First-principles data

vacuum-separated Hf0.5Zr0.5O2 (001) slab containing 6 cation planes and constructed from the non-centrosymmetric orthorhombic structure (space group Pca2_1), H2O coverage of 2 per 26 Å² on each side, polar axis along [001], Hf and Zr on alternating planes, faces identified by the as-cut polarization | r²SCAN+rVV10 (remark: not checked against measurements; the film left that phase as it relaxed, and what it became depends on the search) | average bond length d_avg of O coordinated to 2 metal atoms at the surface with positive polarization charge 2.01 Å | average Bader charge of O_2c on the P+ surface -1.26 e | average bond length d_avg of O coordinated to 4 metal atoms at the surface with positive polarization charge 2.18 Å | average Bader charge of O_4c on the P+ surface -1.36 e | mean metal–OH distance for OH bonded to 1 metal atom at the positive polar face 2.10 Å | Bader charge averaged over OH species bonded to 1 cation at the surface with positive bound charge -0.67 e
isolated slab with 6 metal-atom layers built from bulk P42/nmc ZrO2 in the (110) orientation, 3.6 × 3.6 × 5.2 Å cell setting, 1×2 lateral supercell, adsorbate-free, no symmetry breaking allowed | r²SCAN+rVV10 (remark: not checked against measurements; keeps its phase only while its symmetry is held) | average metal–oxygen bond distance for surface O bonded to 2 cations 1.99 Å | average Bader charge of surface O_2c -1.23 e | average metal–oxygen bond distance for surface O bonded to 4 cations 2.27 Å | average Bader charge of surface O_4c -1.38 e
a free-standing (101) film of 8 cation layers cut from polar orthorhombic (Pca21) HfO2, polar axis c, with 1 × (NH2⁻ added on the positive face and H⁺ added on the negative face) per 36 Å² cell | r²SCAN+rVV10 (remark: not checked against measurements) | average bond length d_avg of O coordinated to 2 metal atoms at the surface with negative polarization charge 1.97 Å | ⟨q_Bader⟩ of O bound to 2 cations at the P− face -1.25 e | average bond length d_avg of O coordinated to 3 metal atoms at the surface with negative polarization charge 2.13 Å | ⟨q_Bader⟩ of O bound to 3 cations at the P− face -1.32 e | mean bond distance to the cations for 2-coordinate OH on the negatively polarised face 2.22 Å | average QTAIM charge of OH with 2 cation neighbors at the surface with negative polarization charge -0.70 e